First-principles data

[DFT (r2SCAN)] Ba3Pd3Cu in C2/m: occupation n_5p per Ba atom = 6.0, centre of gravity of the occupied Ba 5p states with respect to the Fermi energy = -13.94 eV, occupation n_4d per Pd atom = 9.7, centre of gravity of the occupied Pd 4d states with respect to the Fermi energy = -2.59 eV, occupation n_3d per Cu atom = 9.8, centre of gravity of the occupied Cu 3d states with respect to the Fermi energy = -2.57 eV
[r2SCAN+rVV10] C11H8BrHgI2N3O in C2/m, monoclinic: occupation n_4p per Br atom = 5.0, Br 4p-band center vs. VBM (occupied states) = -2.39 eV
[DFT (r2SCAN)] Nd3Si2S8I in C2/c, monoclinic: occupation n_5d per Nd atom = 1.7, occupation n_3p per Si atom = 2.2, occupation n_3p per S atom = 4.7, S 3p-band center vs. VBM (occupied states) = -2.20 eV, occupation n_5p per I atom = 5.3, I 5p-band center vs. VBM (occupied states) = -1.15 eV
[r2SCAN+U] Na2CoCl4 in Pnma: occupation n_3d per Co atom = 7.2, Co 3d-band center vs. VBM (occupied states) = -2.64 eV, occupation n_3p per Cl atom = 5.7, Cl 3p-band center vs. VBM (occupied states) = -1.55 eV